Computed values

an S vacancy near the interface of amorphous SiO₂ on one-layer MoS₂ (in monolayer MoS₂, 1.5 Å from interface 1, coordinated by 3 Mo) was studied in r2SCAN+rVV10 (remark: one site in one model; a broken-symmetry spin state; the same calculation in HSE06 missed its lab check), where its Fermi level at the 0/-1 charge-state crossover, relative to the monolayer MoS₂ VBM equals 1.33 eV.
Within HSE06+D3(BJ), the S_O defect near the amorphous HfO₂/1L MoS₂ interface (1.4 Å from interface 2 in a-HfO₂, coordinated by 4 Hf) (remark: one site in one model; includes a wider rearrangement of the stack; not converged with the cell's size; this method missed its lab check) is found to have a Fermi level at the +2/0 charge-state crossover, relative to the monolayer MoS₂ VBM of 1.53 eV, a depth of the (+2/0) trap level below the conduction band edge of monolayer MoS₂ of 0.59 eV, an E(+2/0) − E_V, with E_V of amorphous HfO₂ of 2.44 eV and an E_c − E(+2/0), amorphous HfO₂ of 3.12 eV.